Calculations on the etch step (*Ge)GeH(OH)2 + HCl(g) → *GeH + GeHCl(OH)2(g) (HCl breaking the last Ge-Ge back bond) on H-terminated Ge(111) (one H per surface Ge atom) (1.25 nm² cell) with r2SCAN+rVV10 yield a new Ge-H bond length in the product of 1.54 angstrom.